Simulation summary

SiO2 (P41212) (low cristobalite, [001] uniaxial tensile loading, transverse and shear stresses relaxed) was studied in r2SCAN meta-GGA (remark: past the first instability in r2SCAN), where its min. Si-O distance at max. stress (neighbors defined at zero strain) equals 1.73 Å and its largest separation of initially neighbouring silicon and oxygen atoms at the highest stress reached equals 1.76 Å.